monoclinic HfO2, complex formed by a N-for-O substitution and a Nb-for-Hf substitution, charge -1, spin 1/2, on the O site with 4 Hf at a mean 2.20 Å, about C1 symmetry, nucleus: O with 3 Hf at 2.13 to 2.25 Å and 1 Nb at 2.17 Å, 2.17 Å from the atom with the most spin
functional: r2SCAN on HSE06 geometries
remark: the sign means little, as η is near 1
¹⁷O quadrupole coupling constant: -1.19 MHz

monoclinic O2Zr, complex formed by a F-for-O substitution and a Mg-for-Zr substitution, charge 0, spin 1/2, on the O site with 3 Zr at a mean 2.09 Å, about C1 symmetry, nucleus: O with 3 Zr at 2.05 to 2.21 Å, 2.66 Å from the atom with the most spin
functional: r2SCAN on HSE06 geometries
remark: this charge is never the stable one
¹⁷O quadrupole coupling constant: -1.58 MHz
Voronoi atomic spin population ρ: 0.078 electrons

low quartz (O2Si), K in an interstitial position, charge 0, spin 1/2, about C1 symmetry, nucleus: O with 2 Si at 1.60 to 1.62 Å, 3.32 Å from the atom with the most spin
functional: r2SCAN on HSE06 geometries
remark: this charge is never the stable one
¹⁷O quadrupole coupling constant: -5.19 MHz
Voronoi atomic spin population ρ: 0.013 electrons

theta-Al2O3, complex formed by a N-for-O substitution and an Al vacancy, charge 0, spin 1, on the Al site with 4 O at a mean 1.77 Å and the O site with 3 Al at a mean 1.83 Å, about Cs symmetry, nucleus: O with 4 Al at 1.79 to 2.02 Å, 3.2 Å from the atom with the most spin
functional: r2SCAN on HSE06 geometries
¹⁷O quadrupole coupling constant: 0.79 MHz
Voronoi atomic spin population ρ: 0.014 electrons